[transition-state theory on optB88-vdW//r²SCAN+rVV10] amorphous SiO2 with 4.1 OH per nm², tetrakis(dimethylamido)hafnium adsorbed on a full inhibitor layer of butanoic acid (bound by nPrCOOH + OH* → C4H7O2* + H2O; 3.4 per nm²), less one molecule per cell,, 1.45 nm² cell, gas at 10 Pa (remark: not checked against measurements; one patch of a glass that a learned potential made; the slab has a lower form; with estimated vibrations): log10 of the equilibrium fractional coverage of the molecular (non-dissociated) precursor state at 250 °C, ignoring its reactions = -7.0
[transition-state theory on optB88-vdW//r²SCAN+rVV10] amorphous Si3N4 with 4.3 NH2 and 4.3 NH per nm², carrying the product of N-H* + Ru(EtCp)(dmpd) → N-Ru(EtCp)* + Hdmpd, H2 adsorbed, 10 Pa gas pressure, 1.16 nm² cell (remark: not checked against measurements; includes a rearrangement of the surface; one patch of a glass that a learned potential made; the precursor's own reaction is doubtful; the reference surface relaxed to a lower form; the slab has a lower form): log10 of the equilibrium fractional coverage of the molecular (non-dissociated) precursor state at 250 °C, ignoring its reactions = -9.1
[transition-state theory on optB88-vdW//r²SCAN+rVV10] bare Ru(0001), (cyclopentadienyl)tris(dimethylamido)hafnium adsorbed on a full inhibitor layer of aniline (bound by aniline → C6H6N* + ½ H2; 1.9 per nm²), 1.57 nm² cell, gas at 10 Pa (remark: not checked against measurements; with estimated vibrations): log10 of the equilibrium fractional coverage of the molecular (non-dissociated) precursor state at 250 °C, ignoring its reactions = -4.2
[transition-state theory on HSE06-D3(BJ)//r²SCAN+rVV10] amorphous Al2O3 with 7.2 OH per nm², Mo(CO)6 adsorbed on a full inhibitor layer of iodoethane (bound by EtI + H* → C2H5* + HI; 4.5 per nm²), less one molecule per cell,, 1.11 nm² cell, gas at 10 Pa (remark: not checked against measurements; one patch of a glass that a learned potential made; the slab has a lower form; with estimated vibrations): log10 of the equilibrium fractional coverage of the molecular (non-dissociated) precursor state at 250 °C, ignoring its reactions = -7.5
[transition-state theory on optB88-vdW//r²SCAN+rVV10] bare Cu(111), HfCl4 adsorbed on a full inhibitor layer of pyrrole (bound by pyrrole → C4H4N* + ½ H2; 4.0 per nm²), 1.48 nm² cell, gas at 10 Pa (remark: not checked against measurements; the inhibitors move aside, over an unknown barrier; with estimated vibrations): log10 of the equilibrium fractional coverage of the molecular (non-dissociated) precursor state at 250 °C, ignoring its reactions = -2.5
[transition-state theory on optB88-vdW//r²SCAN+rVV10] clean (110) facet of W, MoCl5 adsorbed on a full inhibitor layer of bis(dimethylamino)dimethylsilane (bound by SiMe2(NMe2)2 → SiC4H12N* + C2H6N*; 1.3 per nm²), 10 Pa gas pressure, 1.48 nm² cell (remark: not checked against measurements; the adsorbed precursor is ionized, so this holds only at about one per cell; with estimated vibrations): log10 of the equilibrium fractional coverage of the molecular (non-dissociated) precursor state at 400 °C, ignoring its reactions = -0.3
[transition-state theory on optB88-vdW//r²SCAN+rVV10] amorphous Ta2O5 surface with an OH density of 4.7 nm⁻², tetrakis(dimethylamido)hafnium adsorbed on a full inhibitor layer of acetylacetone (enol) (bound by Hacac + OH* → C5H7O2* + H2O; 3.1 per nm²), less one molecule per cell,, 10 Pa gas pressure, 1.27 nm² cell (remark: not checked against measurements; one patch of a glass that a learned potential made; the slab has a lower form; with estimated vibrations): log10 of the equilibrium fractional coverage of the molecular (non-dissociated) precursor state at 250 °C, ignoring its reactions = -12.3
[transition-state theory on optB88-vdW//r²SCAN+rVV10] 4H-SiC(0001) surface with one OH group bonded to each topmost Si, tetrakis(dimethylamido)hafnium adsorbed, 10 Pa gas pressure, 0.98 nm² cell (remark: not checked against measurements; on the hexagonally stacked one of this polytype's two terraces): log10 of the equilibrium fractional coverage of the molecular (non-dissociated) precursor state at 250 °C, ignoring its reactions = -8.5
[transition-state theory on rev-vdW-DF2//r²SCAN+rVV10] TiN (100), bare, tricarbonyl(trimethylenemethane)ruthenium adsorbed on a full inhibitor layer of ethanol (bound by EtOH → C2H5O* + ½ H2; 6.7 per nm²), 10 Pa gas pressure, 1.78 nm² cell (remark: not checked against measurements; its electronic state is in doubt; with estimated vibrations): log10 of the equilibrium fractional coverage of the molecular (non-dissociated) precursor state at 250 °C, ignoring its reactions = -11.1
[transition-state theory on HSE06-D3(BJ)//r²SCAN+rVV10] amorphous WO3 with 4.1 × 10¹⁴ OH/cm² (model of W native oxide), HfCl4 adsorbed on a full inhibitor layer of (dimethylamino)trimethylsilane (bound by SiMe3(NMe2) + H* → SiC3H9* + C2H7N; 2.7 per nm²), 10 Pa gas pressure, 1.46 nm² cell (remark: not checked against measurements; one patch of a glass that a learned potential made; with estimated vibrations): log10 of the equilibrium fractional coverage of the molecular (non-dissociated) precursor state at 250 °C, ignoring its reactions = -8.1
[transition-state theory on optB88-vdW//r²SCAN+rVV10] clean (110) facet of Mo, pentakis(dimethylamido)tantalum adsorbed, 10 Pa gas pressure, 1.12 nm² cell (remark: not checked against measurements; the adsorbed molecule has a nearly broken bond): log10 of the equilibrium fractional coverage of the molecular (non-dissociated) precursor state at 250 °C, ignoring its reactions = 0.0
[transition-state theory on rev-vdW-DF2//r²SCAN+rVV10] amorphous HfO2 with 6.7 OH per nm², bis(ethylcyclopentadienyl)ruthenium adsorbed on a full inhibitor layer of (dimethylamino)trimethylsilane (bound by SiMe3(NMe2) + H* → SiC3H9* + C2H7N; 2.5 per nm²), less one molecule per cell,, 1.19 nm² cell, gas at 10 Pa (remark: not checked against measurements; one patch of a glass that a learned potential made; with estimated vibrations): log10 of the equilibrium fractional coverage of the molecular (non-dissociated) precursor state at 250 °C, ignoring its reactions = -6.4